First-principles data

We ran ωB97M-V//r2SCAN+rVV10 on the reaction O-H* + Ta(NtBu)(NMe2)3 → O-Ta(NtBu)(NMe2)2* + HNMe2 (Ta(NtBu)(NMe2)3 = (tert-butylimido)tris(dimethylamido)tantalum) on non-crystalline SiO2 with 4.1 surface OH groups per square nanometer (1.45 nm² cell) (remark: r2SCAN+rVV10 missed its lab check on barriers; a lower path may exist; one patch of a glass that a learned potential made; the saddle may be that of another motion; the slab has a lower form) and found that its transition-state energy relative to the adsorbed state is 0.13 eV and its ETS − E(separated reactants) is -1.25 eV.
When the reaction OH* + BuSH → SBu* + H2O (BuSH = butanethiol) on non-crystalline HfO2 with 6.7 surface OH groups per square nanometer (1.19 nm² cell) is calculated with r2SCAN+rVV10 (remark: this method missed its lab check on barriers; a lower path may exist; one patch of a glass that a learned potential made), the transition-state energy relative to the adsorbed state is 0.47 eV and the ETS − E(separated reactants) is -0.64 eV.
We ran rev-vdW-DF2//r2SCAN+rVV10 on the etch step H2O2(g) → H2O (near the surface, with no covalent bond to it) + O (on the site's own Si and its neighbour Si), with the surface's Si-Si (the named bond) parted (the first reaction of H2O2 near the Si-Si dimer bond of (*O)(*Si)(*SiH)SiH; O inserted in one of its back bonds) on H-terminated Si(100)-(2×1), one H per dimer atom (1.18 nm² cell) (remark: r2SCAN+rVV10 missed its lab check on barriers; another bond may react more easily) and found that its intrinsic barrier from the adsorbed state is 0.37 eV, its transition-state energy vs. reactants at infinite separation is 0.07 eV, its activation energy of the reverse reaction is 5.54 eV and its effective activation energy Ea,eff (largest uphill climb from any state to a later one) is 0.37 eV.
When the reaction Mo(cht)(CO)2* + H2 → Mo(cht)(CO)(H2)* + CO on amorphous Si3N4 surface with NH2 and NH densities of 4.3 and 4.3 nm⁻², respectively, bearing Mo(cht)(CO)2* formed from Mo(cht)(CO)3 by CO elimination (1.16 nm² cell) is calculated with rev-vdW-DF2//r2SCAN+rVV10 (remark: not checked against measurements; its edge-sharing tetrahedra may be unusually reactive; one patch of a glass that a learned potential made; the slab has a lower form), the transition-state energy relative to the adsorbed state is 2.01 eV, the ETS − E(separated reactants) is 1.94 eV, the reaction energy with the products still adsorbed, referenced to the separated reactants is 1.35 eV, the net reaction energy with reactants and products at infinite separation is 1.51 eV and the energy required to desorb the gaseous product is 0.16 eV.
We ran ωB97M-V//r2SCAN+rVV10 on the reaction O-H* + InMe3 → O-InMe2* + CH4 (first ligand exchange) on hydroxylated (0001) surface of α-Al2O3 with a bridging OH density of 15.3 nm⁻² (1.37 nm² cell) (remark: r2SCAN+rVV10 missed its lab check on barriers) and found that its forward reaction barrier from the adsorbed state is 1.19 eV, its saddle-point energy relative to the separated reactants is -0.10 eV and its reverse barrier from the adsorbed products is 1.63 eV.
We ran HSE06-D3(BJ)//r2SCAN+rVV10 on the reaction CH3* + H* → CH4(g) (recombinative desorption) at two top atoms that surface each other across a trough (Ge-CH3 and Ge-H) on otherwise H-saturated Si(110) (1.25 nm² cell) (remark: r2SCAN+rVV10 missed its lab check on barriers; a state with two lone dangling bonds may have a lower, spin-polarized form) and found that its Ea (relative to the path's starting point) is 2.48 eV and its reverse barrier from the adsorbed products is 1.21 eV.